First-principles data

Calculations on Sb2Se2Te [No. 166] with rev-vdW-DF2 yield a formation energy per atom of -0.20 eV/atom.

Calculations on Mg2SiO4 [Pbam] with TPSS (remark: doubtful: it includes the strain energy of another functional's geometry) yield a formation energy per atom of -2.78 eV/atom. In experiments on Mg2SiO4 (forsterite, Pnma), the formation enthalpy is -2175.7 kJ/mol (298 K).

With vdW-DF-cx, we obtain for FeNiI4 [C2/m] (remark: doubtful: it includes the strain energy of another functional's geometry) a formation energy per atom of -0.48 eV/atom.

Calculations on CsYHf2O6 [No. 123] with SCAN (remark: doubtful: it includes the strain energy of another functional's geometry) yield a formation energy per atom of -3.46 eV/atom.